- (21-31) twin boundary in hcp Os: RPBE (remark: the same calculation in r2SCAN missed its lab check) grain boundary energy 2.168 J/m²
- NaCl-type Al0.67Sc0.33N with La substituting 16.7% of the cations, no applied stress, one SQS realization with cell contents Al24Sc16La8N48: HSE06 on r2SCAN+rVV10 geometries (remark: the same calculation in r2SCAN+rVV10 missed its lab check) energy relative to the wurtzite phase 219.2 meV per formula unit
- gas-phase complex formed between WCl5 and Si(OH)2(OSiH3)2 before they react to yield W(OSi(OH)(OSiH3)2)Cl4 and HCl, doublet; second reactant: a molecular model of a geminal silanol; surface modeled: silica: PBE0-D3(BJ)//ωB97X-D3(BJ) (remark: not checked against measurements; strong spin-orbit coupling is left out) enthalpy at 298 K relative to the separated reactants -83.6 kJ/mol
- gas-phase addition of NH3 to WOF4 to form W(NH2)(OH)F4: ωB97M-V//ωB97X-D3(BJ) (ωB97X-V for some structures) (remark: not checked against measurements) activation enthalpy at 298 K (from separated reactants, singlet path) 104.9 kJ/mol
- hexagonal SiC (4H, P6₃mc) containing 7.6×10²⁰ B atoms/cm³ in place of 1.56% of the Si atoms, charge-neutral periodic doping, hexagonal site bonded to 4 carbon atoms, cell fixed to the undoped r2SCAN lattice, dopant site symmetry 3m, no spin-orbit interaction: TASK on r2SCAN geometries (remark: not checked against measurements; another form is close in energy, and other methods may prefer it) band velocity relative to the undoped band's (corrected for the array's band folding, at the Fermi surface) 1, spectral weight kept by the unfolded band (at the Fermi surface) 88 %, share of the band on B (at the Fermi surface) 1.3 %, share of the band on the replaced atom before doping (at the Fermi surface) 0.4 %
- cubic AlAs, Al-site Ir: r2SCAN with HSE06 band edges highest stable charge 2 e, lowest stable charge -1 e
- amorphous InGaZnO4 (cooled at 270 K/ps), O atom (bonded to 1 Ga and 3 Zn at 1.83 to 2.15 Å), defect-free, quenched sample 8: r2SCAN with semicore states (remark: such values missed their lab check; a learned potential made the glass) quadrupole coupling C_Q of ¹⁷O -3.17 MHz
- reaction TaF5(g) + 13/4 SiH3CH3(g) → TaSi2(s) + 5/4 SiF4(g) + 13/4 H2(g) + 13/4 CH4(g): r2SCAN+rVV10//rev-vdW-DF2 (remark: this method missed its lab check, putting depositions too far uphill) electronic reaction energy -3.95 eV, reaction free energy with each gas at 1 bar (200 °C) -5.29 eV, reaction free energy with each gas at 1 bar (300 °C) -5.58 eV, reaction free energy with each gas at 1 bar (400 °C) -5.87 eV
- Ir(hfac) adsorbed on Ir(111), hfac: hexafluoroacetylacetonate: rev-vdW-DF2 shortest bond from adsorbate Ir to surface Ir 2.48 Å, longest Ir-O bond length within the adsorbate 2.06 Å, longest O-C bond length within the adsorbate 1.28 Å, longest C-C bond length within the adsorbate 1.54 Å, C-F bond length within the adsorbate 1.35 Å
- a-SiO2 (4.1 OH/nm²), reaction O-H* + Si(OH)(OtBu)3 → O-Si(OH)(OtBu)2* + tBuOH (Si(OH)(OtBu)3 = tris(tert-butoxy)(hydroxy)silane), supercell area 1.45 nm², p_gas = 10 Pa: transition-state theory on optB88-vdW//r2SCAN+rVV10 (remark: r2SCAN+rVV10 missed its lab check on sticking probabilities; one patch of a glass that a learned potential made; the slab has a lower form; with estimated vibrations) log10 of the rate constant of the reaction from the adsorbed state in s⁻¹ (250 °C) -2.9
- an isolated pair of neutral As and Ba atoms, lowest electronic state found, relative to the separate atoms: scalar-relativistic Hartree-Fock (remark: not checked against measurements) interaction energy (1.3 Å apart) 73.13 eV, interaction energy (1.4 Å apart) 50.58 eV, interaction energy (1.5 Å apart) 34.97 eV, interaction energy (1.6 Å apart) 24.24 eV, interaction energy (1.8 Å apart) 11.77 eV, interaction energy (2 Å apart) 5.534 eV
- hafnon (HfSiO4), Hf-site Ti, lowest-energy configuration for each charge state: HSE06 hybrid DFT (remark: not checked against measurements) relaxation volume (charge -1, Fermi level at the valence band top) -0.6 Å³, relaxation volume (charge -1, Fermi level at the conduction band bottom) -4.6 Å³
- Si in place of Al paired with C in place of N at the 180° domain wall on (21-30) in wurtzite AlN, an IDB* with a kink every 2½ cells, whose step moves those kinks, charge 0, defect at (0.333, 0.667, 0) and (0.333, 0.667, -0.5) of the non-polar parent's cell, one defect per 82 Å² of wall: r2SCAN+rVV10 shortest bond of C (in its preferred domain) 1.79 Å, Bader charge of C (in its preferred domain) -3.05 e
- BPSG with an atomic ratio B:P:Si = 3:2:14 (modeled as Si28B6P4O75), reaction P=O + NH3 → P(NH2)-OH of one molecule with one P=O bond, at one 1.45 Å bond picked for a low transition state, with the attacked P bonded to O at 1.45, O at 1.56, O at 1.57 and O at 1.58 Å, and the double bond's O to P at 1.45 Å, the 1st of 2 such: r2SCAN+rVV10 (remark: this method missed its lab check on reaction energies; the glass is a bond-switching model) free energy of reaction (each gas at 1 bar, 25 °C) 0.99 eV, free energy of reaction (each gas at 1 bar, 400 °C) 1.62 eV, free energy of reaction (each gas at 1 bar, 900 °C) 2.41 eV
- amorphous Si3N4 with surface densities of 4.3 NH2 and 4.3 NH per nm², reaction [C6H5S]* + Ru(tmm)(CO)3 → [C6H5S]Ru(tmm)(CO)2* + CO (Ru(tmm)(CO)3 = tricarbonyl(trimethylenemethane)ruthenium) at a full inhibitor layer of benzenethiol (bound by PhSH + NH2* → C6H5S* + NH3; 3.4 per nm²), supercell area 1.16 nm², p_gas = 10 Pa: transition-state theory on r2SCAN+rVV10 (remark: not checked against measurements; a higher saddle may lie on the way; an unconfirmed saddle; its edge-sharing tetrahedra may be unusually reactive; one patch of a glass that a learned potential made; the slab has a lower form; with estimated vibrations) log10 of the net rate per site in s⁻¹, ignoring competing reactions (150 °C) -32.1, log10 of the net rate per site in s⁻¹, ignoring competing reactions (250 °C) -26.0, log10 of the net rate per site in s⁻¹, ignoring competing reactions (350 °C) -21.9
- an O vacancy near the interface of SiO2 on Si3N4, 4.1 Å into the amorphous SiO2 from interface 2, at a site bonded to 2 Si: TASK (remark: one site in one model; includes a wider rearrangement of the stack; not converged with the cell's size; the same calculation in HSE06 missed its lab check) effective correlation energy U (charge -1) -0.22 eV
- Ca/Ti co-substituted wurtzite AlN with cation-site fractions of 8.33% Ca and 8.33% Ti, (0001) monodomain film, in-plane biaxial strain +2%, a single quasi-random Al40Ca4Ti4N48 configuration: r2SCAN+rVV10 clamped-ion piezoelectric constant e33 -0.39 C/m², internal-strain part of the piezoelectric constant e33 2.56 C/m², clamped-ion elastic constant C33 390 GPa
- CH3N(CH2)CH2CHN(CH3)CH3 adsorbate on the Co/Si-terminated CoSi(100) facet: rev-vdW-DF2 shortest bond from adsorbate C to surface Co 1.97 Å, shortest bond from adsorbate N to surface Co 2.03 Å, shortest bond from adsorbate C to surface Si 1.95 Å, longest C-N bond length within the adsorbate 1.52 Å, C-C bond length within the adsorbate 1.52 Å
- t-HfO2:La (P42/nmc) with 12.5% La on the cation sublattice and 3.12% charge-compensating V_O on the O sublattice, lattice-matched to the polar phase's (111) plane under +2% biaxial strain, own minimum-energy orientation, cation disorder from a single Hf28La4O62 SQS: r2SCAN meta-GGA (remark: not checked against measurements; the tetragonal cell is distorted, and is tetragonal only on average) mean optical permittivity 4.62
- clean Co(0001), reaction [C2H5O]* + Hf(NMe2)4 → NMe2* + [C2H5O]Hf(NMe2)3 (Hf(NMe2)4 = tetrakis(dimethylamido)hafnium) at a full inhibitor layer of ethanol (bound by EtOH → C2H5O* + ½ H2; 5.4 per nm²), supercell area 1.47 nm², p_gas = 10 Pa: transition-state theory on r2SCAN+rVV10 (remark: not checked against measurements; an unconfirmed saddle; the separated products may be too high; with estimated vibrations) log10 of the net rate per site in s⁻¹, ignoring competing reactions (150 °C) -22.6, log10 of the net rate per site in s⁻¹, ignoring competing reactions (250 °C) -19.3, log10 of the net rate per site in s⁻¹, ignoring competing reactions (350 °C) -17.0
- clean Cu(111), bis(ethylcyclopentadienyl)ruthenium adsorbed, 0.88 nm² surface unit cell: optB88-vdW//r2SCAN+rVV10 (remark: not checked against measurements) molecular adsorption energy (negative if bound) -1.16 eV
- pair of neutral O and Si atoms in vacuum, lowest state found, E_int/Vnn, with Vnn the nuclear repulsion energy: scalar-relativistic r2SCAN (remark: not checked against measurements) screening function (0.8 Å apart) 0.0345, screening function (0.9 Å apart) 0.0202, screening function (1 Å apart) 0.00976, screening function (1.1 Å apart) 0.00265, screening function (1.2 Å apart) -0.00202, screening function (1.3 Å apart) -0.00497
- dissociation of SiCl3N(C(CH3)(NCH3))(CH3)* into Me-amd* and SiCl3* on Ni/Si-terminated NiSi(111), Me-amd: N,N'-dimethylacetamidinate: optB88-vdW//rev-vdW-DF2 (remark: not checked against measurements; a lower, chelated state may have been missed) reaction energy (each species adsorbed separately) -1.38 eV
- pair of neutral Au and Pb atoms in vacuum, lowest state found, E(AB) − E(A) − E(B): scalar-relativistic MP2 (remark: not checked against measurements; lacks spin-orbit coupling, which matters here) interaction energy (1.2 Å apart) 168.6 eV, interaction energy (1.3 Å apart) 109.8 eV, interaction energy (1.4 Å apart) 70.78 eV, interaction energy (1.5 Å apart) 45.22 eV, interaction energy (1.6 Å apart) 27.99 eV, interaction energy (1.8 Å apart) 9.364 eV
- gaseous C7F8, name: octafluorotoluene: ωB97M-V//ωB97X-D3(BJ) vertical ionization energy 10.08 eV, adiabatic ionization energy 9.71 eV, adiabatic electron affinity 0.80 eV
- Ti2Be17 (space group R-3m), r2SCAN structure: LAK + Boltzmann transport with a constant mean free path (remark: the same calculation in r2SCAN missed its lab check) ordinary weak-field Hall coefficient at 295 K (negative if electron-like) (field along a) 3.75 ×10⁻¹⁰ m³/C, ordinary weak-field Hall coefficient at 295 K (negative if electron-like) (field along c) 1.94 ×10⁻¹⁰ m³/C, ordinary weak-field Hall coefficient at 295 K (negative if electron-like) (averaged over directions) 3.15 ×10⁻¹⁰ m³/C
- bare Rh(111), MoCl5 adsorbed, 0.99 nm² cell: r2SCAN+rVV10 (remark: r2SCAN+rVV10's magnetism here may be an artefact) molecular adsorption energy (negative if bound) -5.09 eV
- clean Mo(110), reaction [C5H7O2]* + Mo(C6H6)2 → [C5H7O2]Mo(C6H6)* + C6H6 at a full inhibitor layer of acetylacetone (enol) (bound by Hacac → C5H7O2* + ½ H2; 3.3 per nm²), less one molecule per cell,, 1.54 nm² surface unit cell: rev-vdW-DF2//r2SCAN+rVV10 (remark: not checked against measurements; from a constrained structure, not a true saddle; the constraint may raise the top) activation barrier (from the adsorbed state) 2.71 eV
- gas-phase reaction CH3C(O)OH + cyclo[OSiH2OSiH2] → CH3C(O)OSiH2OSiH2OH, second reactant: a molecular model of a siloxane ring of two Si; surface modeled: silica: ωB97X-D3(BJ) H-O distance (reacting bond in the first reactant) 0.97 Å, H-O Mayer bond order (reacting bond in the first reactant) 0.95, Si-O distance (reacting bond in the second reactant) 1.68 Å, Si-O Mayer bond order (reacting bond in the second reactant) 1.06, Hirshfeld charge on the Si at the reaction site in the second reactant 0.5 e
- hexagonal Ge (space group P63/mmc, hexagonal), N substituting for Ge at the I3-type (T2) stacking fault on the (0001) plane, charge state +1: r2SCAN (VASP) (remark: not checked against measurements; the charge may not stay on the guest) segregation energy (on the site nearest the fault plane, negative if bound) -0.002 eV, segregation energy (on the lowest site near the fault, negative if bound) -0.006 eV
- a Ga dangling bond (backed by three N) near the interface of SiO2 on the polar faces of Al0.25Ga0.75N, 0.6 Å into the Al0.25Ga0.75N from interface 1, the metal face, (0001), of Al0.25Ga0.75N against SiO2: HSE06 hybrid DFT (remark: one site in one model; this method failed its lab check on Si and SiC) transition level above valence band of Al0.25Ga0.75N (+1/0) 3.08 eV
- aqueous half-reaction [MoO3F(OH)]²⁻ + H2O + H⁺ + e⁻ ⇌ [MoOF(OH)4]²⁻: ωB97M-V/C-PCM//B3LYP-D4 with no outer waters (remark: the same calculation in ωB97M-V/SMD missed its lab check) standard reduction potential vs SHE -0.13 V